Task: estimate the HSEsol result for a (11-20)-oriented surface of GaInSb2 (P3m1) (film thickness 6.7 Å).
Answer: ionization energy 5.34 eV

Q: What does PBE+D3 give for the (11-20) surface of 2H-SiC (P63mc) (7.7 Å film, hydrogen-capped)?
A: The ionization energy is 5.17 eV.

Q: What does PBE0@PBE give for a (1 1 0)-oriented surface of B1 MgTe (film thickness 8.4 Å)?
A: The ionization energy is 5.69 eV.

Task: estimate the GGA-PBE result for an ultrathin sheet of GaTe.
Answer: ionization energy 5.27 eV

Task: estimate the PBE0 result for a (0 1 0)-oriented surface of Ti3ZrO8 (Cmmm) (film thickness 10.0 Å).
Answer: ionization energy 8.58 eV

Task: estimate the GGA-PBE result for an ultrathin sheet of GeSb2SeTe3 (remark: doubtful).
Answer: ionization energy 4.12 eV

Task: estimate the HSE06@PBE result for the (100) surface of InAlN2 (Pna21) (8.6 Å film).
Answer: ionization energy 6.12 eV

Q: What does LDA give for a (11-20)-oriented surface of Al2CS (R3m) (film thickness 3.4 Å)?
A: The ionization energy is 4.83 eV.

In the lab, SiO2 (amorphous) shows an ionisation energy of 9.4 eV.
Task: estimate the r²SCAN result for the (0001) surface of alpha-quartz SiO2 (P3121) (9.1 Å film).
Answer: ionization energy 8.73 eV

Q: What does GGA-PBE give for a (11-20)-oriented surface of Mg2PCl (P3m1) (film thickness 11.9 Å)?
A: The ionization energy is 5.00 eV.

Q: What does HSE06 give for an ultrathin sheet of PtS2 (P-3m1) (4 ML)?
A: The ionization energy is 5.72 eV.

Q: What does GGA-PBEsol give for a (0 1 0)-oriented surface of orthorhombic Ag2SO4 (film thickness 11.3 Å)?
A: The ionization energy is 6.13 eV.

Task: estimate the PBEsol+U result for the (110) surface of MgZnO2 (P4/mmm) (6.4 Å film).
Answer: ionization energy 5.17 eV

Task: estimate the AM05 result for the (010) surface of ZrTiO4 (P21/m) (5.8 Å film).
Answer: ionization energy 7.31 eV

Q: What does r²SCAN give for a slab cut parallel to the (100) plane of AlGaO3 (approximately 12 Å thick, indexed in the ordered unit cell, with In on the outermost Al sites)?
A: The ionization energy is 6.91 eV.

Task: estimate the PW91 result for an ultrathin sheet of BAs (P3m1) (3 ML).
Answer: ionization energy 5.00 eV

Task: estimate the GGA-PBE result for a slab cut parallel to the (110) plane of BiGa (~9 Å thick, outermost Bi replaced by As).
Answer: ionization energy 4.40 eV

Q: What does LDA give for a (11-20)-oriented surface of SnSi3 (R3m) (H-capped slab of thickness 8.1 Å)?
A: The ionization energy is 4.82 eV.

Q: What does AM05 give for a (0 1 0)-oriented surface of SnSi2Ge3 (Imm2) (H-capped slab of thickness 12.1 Å)?
A: The ionization energy is 4.02 eV.

Q: What does GGA-PBEsol give for a (0 0 1)-oriented surface of HfOS (P2_13) (film thickness 8.4 Å)?
A: The ionization energy is 5.12 eV.

Q: What does GGA-PBE give for a (11-20)-oriented surface of Y4LaN5 (R-3m) (film thickness 3.5 Å)?
A: The ionization energy is 2.65 eV.

Q: What does GGA-PBEsol give for a (1 1 0)-oriented surface of SnZrS4 (Imma) (film thickness 5.1 Å)?
A: The ionization energy is 5.98 eV.

Q: What does rSCAN give for the (11-20) surface of Al2PSb (R3m) (8.2 Å film)?
A: The ionization energy is 5.41 eV.

Q: What does r2SCAN+rVV10 give for an ultrathin sheet of PbF4 (I4/mmm) (3 ML)?
A: The ionization energy is 11.21 eV.